crystal, case, functional, remark, ΔSBH for electrons (positive = increase in effective work function) [eV]
interstitial oxygen in an orthorhombic-phase Hf0.5Zr0.5O2 stack with (001)-oriented tungsten top and bottom electrodes, "interface 1, 2.9 Å on the electrode side, density per area 7.5×10¹³ cm⁻²", LAK, one site in one model; only its sign was checked against measurements, -0.02
oxygen vacancy in a TiN(001)/a-ZrO2/TiN(001) electrode stack, "d = 2.0 Å from the electrode's outermost plane, interface 1, 1 Ti + 3 Zr coordination, 8.6×10¹³ cm^-2", hybrid DFT (HSE06), one site in one model; the oxide holds a little charge at the Fermi level; only its sign was checked against measurements, -0.12
Ti at Hf's lattice site in an m-HfO2(001) stack between TiN(111) electrodes, "interface 1, 2.8 Å from the electrode's outermost plane, site with 6 O neighbours, 6.3×10¹³ per cm²", LAK, one site in one model; only its sign was checked against measurements, 0.14
Mg on Al's site in a stack of amorphous Al2O3 between Mo(110) electrodes, "interface 1, 2.9 Å from the electrode's outermost plane, site with 4 O neighbours, 8.9×10¹³ per cm²", DFT (PBEsol), one site in one model; includes another atom's leaving its site; includes a wider rearrangement of the stack; another form of the defect shifts it differently; only its sign was checked against measurements, -0.15